A surface Zn atom (bonded to 4 O; 1.3 Å below the adsorbate-free surface's top heavy atom; Zn-O 1.96 to 2.02 Å; one of 2 alike) beside the adsorbed product of the step O-H* + O-GaMe2* → (O)2GaMe* + CH4 (earlier: GaMe3 binds at O-H and loses Me as CH4) on hydroxylated wurtzite ZnO(0001), with 5.6 bridging OH per nm² (coverage 0.92 per nm²) was studied in HSE06 ΔSCF on r²SCAN+rVV10 geometries (remark: its lab check passed, but had no case like this; the slab has an unscreened polarization field; the slab's own field lowers the top's lines by roughly 0.2 eV against the substrate's; the product may have lower forms), where its ΔBE(Zn 2p3/2) vs. the substrate peak equals -0.12 eV.